DFT results

Q: What does ωB97X-D3(BJ) give for gaseous RhH(CO)4⁺ (doublet, cation of: tetracarbonylhydridorhodium)?
A: The largest carbon–rhodium–hydrogen bond angle is 175 degrees.